DFT results

gallium(III) nitride (GaN), 2D sheet; PBEsol; conduction-band effective mass 0.24 m₀